According to DFT (r2SCAN), ZnCN$_{2}$ in I$\bar{4}$2d (uniaxial strain ε = -1% along [110]) has an energy relative to the unstrained cell of 0.224 meV/atom and a uniaxial stress, positive in tension of -0.547 GPa.